Simulation summary

| crystal | symmetry | method | heat of formation [eV atom⁻¹] |
|---|---|---|---|
| Cs5K3S2Se2 | Cm | PET-OMAD-S (machine-learned potential) | -1.1 |